* Sn3GeS4 (space group R3m): PBEsol lowest optical phonon at the zone centre (negative if imaginary) 38.39 cm⁻¹
* B2FeHfIr (space group I-4m2): MACE-MPA-0 (machine-learned potential) lowest optical phonon at the zone centre (negative if imaginary) 98.52 cm⁻¹
* AsBa2Cs2Sb (space group P4mm): SevenNet-0 (machine-learned potential) (remark: doubtful: it relaxed to a cell whose proportions differ from the given one's by over 8%) lowest optical phonon at the zone centre (negative if imaginary) 31.20 cm⁻¹
* C38H40Cl6N6O2S2 (space group P-1), at 2 GPa: rVV10 lowest optical phonon at the zone centre (negative if imaginary) 35.37 cm⁻¹
* Cd2Ir3Ni3 (space group Pmmm): PBEsol lowest optical phonon at the zone centre (negative if imaginary) 52.02 cm⁻¹
* Cs3KRb2Se6 (space group Imm2): SevenNet-l3i5 (machine-learned potential) lowest optical phonon at the zone centre (negative if imaginary) 34.17 cm⁻¹
* Lu5OSe4 (space group I4/mmm): PBEsol lowest optical phonon at the zone centre (negative if imaginary) 36.20 cm⁻¹
* C20H20AsF6O4S12 (space group P-1), under 3 GPa pressure: r2SCAN+D3(BJ) lowest optical phonon at the zone centre (negative if imaginary) 44.62 cm⁻¹
* AlAu2Ti (space group P4/mmm): SevenNet-l3i5 (machine-learned potential) (remark: doubtful: it relaxed to a cell whose proportions differ from the given one's by over 8%) lowest optical phonon at the zone centre (negative if imaginary) 47.71 cm⁻¹
* Al4As4B3N3 (space group R3m): PET-MAD-S 1.6 (machine-learned potential) lowest optical phonon at the zone centre (negative if imaginary) -29.02 cm⁻¹
* Hf2PtNi (space group P21/m): PET-OMat-S (machine-learned potential) lowest optical phonon at the zone centre (negative if imaginary) 68.22 cm⁻¹
* Ag7Cu (space group Fm-3m): GFN1-xTB (tight binding) lowest optical phonon at the zone centre (negative if imaginary) 51.60 cm⁻¹